DFT results

NbS₂F₂ (P-1, no. 2), neutral F vacancy (site 1 of 2), 30-atom supercell, referenced to the pure elements by r2SCAN+D3(BJ) -> defect formation energy 5.08 eV
calcium indium antimonide Ca₄InSb (P4/mmm, no. 123), neutral In vacancy, cell size N_atoms = 24 by LDA -> density of states within about 0.4 eV of the Fermi level 0.576 states/eV per atom
TaW₃ intermetallic (Immm, no. 71), (010) surface, film thickness 9.0 Å by HISS -> density of states within about 0.2 eV of the Fermi level 0.503 states/eV per atom
CdHgMgO3 (Cc) by LDA (remark: doubtful: it includes the strain energy of another functional's geometry) -> energy of mixing from Hg2MgO3 and Cd2MgO3 in the Cmc21 structure -1.853 meV/atom
Pb₃CdSeTe₃ (Amm2, no. 38), (010) surface, film thickness 22.0 Å by HSE06 (remark: doubtful: the cell's symmetry or starting geometry may have kept it from a lower structure) -> calculated smallest direct gap 1.059 eV
Ti₃AuAl₂ intermetallic (Cmmm, no. 65), (100) surface, film thickness 3.9 Å by r2SCAN -> surface energy 1.87 J/m2
Y₂Hf₂Ir₃ intermetallic (R-3m, no. 166), (10-11) surface, film thickness 11.7 Å by HSE06 -> calculated band gap 0.00 eV
PtAl3 (Pnma), (110) surface, 7.6 Å film by MACE-MPA-0 (machine-learned potential) -> surface energy 1.10 J/m2
La2Zr2BiSb (Fmm2) by r2SCAN -> bulk modulus 71 GPa
YS2 (C2/m), (010) surface, 4.3 Å film by HISS+SOC -> ionization energy 6.39 eV
palladium copper arsenide Pd₄Cu₃As (I4/mmm, no. 139) by vdW-DF3-opt1 -> density of states within about 0.4 eV of the Fermi level 0.435 states/eV per atom
ordered TaAs₀.₄P₀.₆ (P-6m2, no. 187), Ge incorporated on the As sublattice, 1-in-6 replacement by r2SCAN -> density of states within about 0.4 eV of the Fermi level 0.278 states/eV per atom
vanadium molybdenum chromium nitride VMo₂CrN₄ (P3m1, no. 156), neutral vanadium antisite on the Mo site (site 1 of 2), cell size N_atoms = 32 by PBEsol -> mean outward shift of the defect site's first shell of neighbours -0.038 Å
ordered MoSe₀.₅Te₁.₅ (C2/m, no. 12) by rMS-RPBEl (remark: doubtful: it includes the strain energy of another functional's geometry) -> energy of formation -0.35 eV/atom
Pd5Ge (C2/m), Pt substituting for Pd (next to 2 Ge and 9 Pd), 1 in 30 by BEEF-vdW (remark: doubtful: it includes the strain energy of another functional's geometry) -> substitution energy 0.12 eV
GaAl3N2P2 (P3m1) by BEEF-vdW -> calculated gap between filled and empty levels 0.000 eV
Cr2MnPd9 (P4/mmm), Cu substituting for Pd (site 3 of 4), 1 in 36 by PBEsol -> density of states within about 0.4 eV of the Fermi level 1.162 states/eV per atom, spin polarisation near the Fermi level 45.84 %, largest spin moment on one atom 3.890 μB
SrGe₂Br₆ (C2/m, no. 12) by r2SCAN+rVV10 -> energy of formation -1.34 eV/atom
Hf6GaBi2 (P-62m), (10-10) surface, 6.6 Å film by r2SCAN -> mean distance to the nearest neighbour 2.794 Å, distance between the film's outermost nuclei 4.757 Å, shortest distance between two atoms 2.660 Å
Zr₂Rh₂In intermetallic (P4/mbm, no. 127), neutral Rh antisite on the In site, 30-atom supercell, referenced to the pure elements by r2SCAN (remark: doubtful) -> defect formation energy 0.45 eV
Ba2Sb2As3P (P1) by LAK (remark: doubtful: it includes the strain energy of another functional's geometry) -> energy of mixing from BaSbAs2 and BaSbP2 in the C2/m structure 6.756 meV/atom
niobium silicide Nb₃Si₂ (P4/mbm, no. 127) by PBEsol+DMFT -> largest lasting moment of a d shell in the paramagnet 0.131 μB, largest instantaneous moment of a d shell 1.731 μB
VPt₃Zn₂ intermetallic (P4/mmm, no. 123) by r2SCAN -> energy of formation -0.62 eV/atom
Zr₄InSiC₂ (P-6m2, no. 187), (11-20) surface, film thickness 6.6 Å by r2SCAN -> density of states within about 0.2 eV of the Fermi level 0.614 states/eV per atom